Q: What does PET-MAD-S 1.6 (machine-learned potential) give for HfCuGa2 (Cmcm, No. 63)?
A: The volume per atom is 15.7 Å^3/atom.

Q: What does DFT-r2SCAN give for KGdO2 (R-3m, No. 166)?
A: The volume per atom is 16.6 Å^3/atom.

Task: estimate the DFT-PBEsol result for Sn3S (Pmm2, No. 25) (+3% biaxial strain parallel to (001)).
Answer: volume per atom 26.8 Å^3/atom

Task: estimate the r2SCAN+D3(BJ) result for HfPtSSe3 (Pm, No. 6).
Answer: volume per atom 22.4 Å^3/atom